Computed values

| Formula | Space group | System | Theory | Remark | Result |
|---|---|---|---|---|---|
| intermetallic Sc2PdZn5 | P2_1/m | Hf substitutional on Sc (Hf_{Sc}) (10-fold site), 1 in 8 | HSE06 | doubtful: it includes the strain energy of another functional's geometry | substitution energy 0.53 eV |
| zirconium tungsten nitride (Zr3W3N4) | C2 | neutral vacant N site (Va_{N}) (site 1 of 2), 30-atom cell | HSE06 | - | density of states within about 0.4 eV of the Fermi level 0.314 states/eV per atom |
| LaPtBN | P4/nmm | - | PBEsol | - | elastic constant C33 362.6 GPa; elastic constant C44 74.78 GPa; Poisson's ratio (Hill average) 0.296; longitudinal speed of sound in a polycrystal 5.345 km/s; transverse speed of sound in a polycrystal 2.876 km/s; elastic Debye temperature 395.4 K |
| barium strontium aluminum oxide (BaSrAl4O8) | Imm2 | neutral H interstitial (H_{i}), 28-atom cell | r2SCAN | doubtful: this method may have relaxed the cell to another structure than the given one | net spin moment of the cell 1 μB; largest spin moment on one atom 0.298 μB |
| rocksalt ScSe | - | - | LDA | - | density of states within about 0.4 eV of the Fermi level 0.675 states/eV per atom |
| intermetallic Zr6NbRh5 | C2/m | Ti substitutional on Zr (Ti_{Zr}) (next to 2 Nb and 6 Rh), 1 in 12 | PBEsol | - | density of states within about 0.4 eV of the Fermi level 0.763 states/eV per atom |
| intermetallic TiV2 | Fd-3m | - | PBEsol | - | density of states within about 0.4 eV of the Fermi level 2.152 states/eV per atom |
| Ga6P4AsSb | Pm | S substitutional on As (S_{As}), 1 in 4 | BEEF-vdW | doubtful: it includes the strain energy of another functional's geometry | substitution energy 0.03 eV |
| Mg4Ga2N | I41/amd | - | HSE12 | - | calculated band gap 0.00 eV |
| ZnCd3SSe2Te | Amm2 | - | PBEsol | - | volume 27.0 Å³/atom |
| In3AlN3P | Cm | - | r2SCAN | - | calculated smallest direct gap 0.587 eV |
| intermetallic InAu3Sn | Pmmn | - | PET-OMat-S (machine-learned potential) | without LO-TO splitting | highest zone-center phonon frequency 150 cm-1 |